DFT results

methylated a-SiO2 slab modeling SiOCH, bearing 2.8 Si-CH3 groups and 1.4 OH groups per nm², reaction [C8H17O3P]H* + RuO4 → [C8H17O3P]ORuO2(OH)* at a full inhibitor layer of octylphosphonic acid (bound by OctPO3H2 + OH* → PC8H18O3* + H2O; 0.7 per nm²), A = 1.45 nm², P = 10 Pa / transition-state theory on HSE06-D3(BJ)//r2SCAN+rVV10 (remark: not checked against measurements; its electronic state is in doubt; one patch of a glass that a learned potential made; the slab may have a lower form; with estimated vibrations) / Arrhenius activation energy Ea with the adsorbed state as initial state, T = 250 °C 0.88 eV / common logarithm of the forward reaction rate coefficient (per second, from the adsorbed state) at 250 °C 3.8 / log10 of the reverse rate constant in s⁻¹ at 250 °C -11.7 / decadic logarithm of the reaction probability per incident molecule at 250 °C -7.9
amorphous Al2O3 with 7.2 OH per nm², reaction O-H* + AlMe3 → O-AlMe2* + CH4 (AlMe3 = trimethylaluminium) at a full inhibitor layer of acetic acid (bound by AcOH + OH* → C2H3O2* + H2O; 5.4 per nm²), 1.11 nm² cell, gas at 10 Pa / transition-state theory on rev-vdW-DF2//r2SCAN+rVV10 (remark: not checked against measurements; from a constrained structure, not a true saddle; one patch of a glass that a learned potential made; the reference layer relaxed to a lower form; the slab has a lower form; with estimated vibrations) / Arrhenius activation energy Ea with the adsorbed state as initial state, T = 250 °C 1.39 eV / common logarithm of the forward reaction rate coefficient (per second, from the adsorbed state) at 250 °C -0.3 / log10 of the reverse rate constant in s⁻¹ at 250 °C 9.2 / decadic logarithm of the reaction probability per incident molecule at 250 °C -8.7
a-Si3N4 with 4.3 NH2/nm² and 4.3 NH/nm², reaction [C4H10O3Si]H* + Hf(NMe2)4 → [C4H10O3Si]Hf(NMe2)3* + HNMe2 (Hf(NMe2)4 = tetrakis(dimethylamido)hafnium) at a full inhibitor layer of butyltrihydroxysilane (bound by Si(nBu)(OH)3 + NH2* → SiC4H11O3* + NH3; 3.4 per nm²), less one molecule per cell,, A = 1.16 nm², P = 10 Pa / transition-state theory on ωB97M-V//r2SCAN+rVV10 (remark: not checked against measurements; an unconfirmed saddle; its edge-sharing tetrahedra may be unusually reactive; one patch of a glass that a learned potential made; the reference layer relaxed to a lower form; the slab has a lower form; with estimated vibrations) / Arrhenius activation energy Ea with the adsorbed state as initial state, T = 250 °C 0.09 eV / common logarithm of the forward reaction rate coefficient (per second, from the adsorbed state) at 250 °C 8.6 / log10 of the reverse rate constant in s⁻¹ at 250 °C 5.8 / decadic logarithm of the reaction probability per incident molecule at 250 °C 0.0
amorphous HfO2 surface bearing 6.7 OH groups per nm², reaction Ru(tmm)(CO)3 → Ru(tmm)(CO)2* + CO (Ru(tmm)(CO)3 = tricarbonyl(trimethylenemethane)ruthenium) at a full inhibitor layer of bis(dimethylamino)dimethylsilane (bound by SiMe2(NMe2)2 + H* → SiC4H12N* + C2H7N; 1.7 per nm²), A = 1.19 nm², P = 10 Pa / transition-state theory on HSE06-D3(BJ)//r2SCAN+rVV10 (remark: not checked against measurements; one patch of a glass that a learned potential made; with estimated vibrations) / Arrhenius activation energy Ea with the adsorbed state as initial state, T = 250 °C 1.97 eV / common logarithm of the forward reaction rate coefficient (per second, from the adsorbed state) at 250 °C -5.8 / log10 of the reverse rate constant in s⁻¹ at 250 °C 12.0 / decadic logarithm of the reaction probability per incident molecule at 250 °C -18.6
clean tungsten (110) surface, reaction Mo(NMe2)4 → C8H23MoN4* + H* (by C-H scission; Mo(NMe2)4 = tetrakis(dimethylamido)molybdenum) at a full inhibitor layer of acetylacetone (enol) (bound by Hacac → C5H7O2* + ½ H2; 2.7 per nm²), less one molecule per cell,, A = 1.48 nm², P = 10 Pa / transition-state theory on rev-vdW-DF2//r2SCAN+rVV10 (remark: not checked against measurements; an unconfirmed saddle; its electronic state is in doubt; with estimated vibrations) / Arrhenius activation energy Ea with the adsorbed state as initial state, T = 250 °C 0.54 eV / common logarithm of the forward reaction rate coefficient (per second, from the adsorbed state) at 250 °C 3.4
amorphous TiO2 surface bearing 4.1 OH groups per nm², reaction O-H* + Ru(tmm)(CO)3 → O-Ru(CO)3(tmm·H)* (Ru(tmm)(CO)3 = tricarbonyl(trimethylenemethane)ruthenium) at a full inhibitor layer of pyridine (bound by pyridine + H* → C5H6N*; 1.4 per nm²), less one molecule per cell,, A = 1.46 nm², P = 10 Pa / transition-state theory on optB88-vdW//r2SCAN+rVV10 (remark: not checked against measurements; one patch of a glass that a learned potential made; with estimated vibrations) / Arrhenius activation energy Ea with the adsorbed state as initial state, T = 250 °C 0.80 eV / common logarithm of the forward reaction rate coefficient (per second, from the adsorbed state) at 250 °C 5.0 / log10 of the reverse rate constant in s⁻¹ at 250 °C 2.5 / log10 of the site-normalized forward reaction rate in s⁻¹ at 250 °C, treating the reaction as irreversible -1.6